Task: estimate the PBEsol, with HSE06's band energies result for monoclinic AlCdCuS3 (Cm) (remark: not converged).
Answer: μn from full matrix elements, maximum over axes 470 cm²/Vs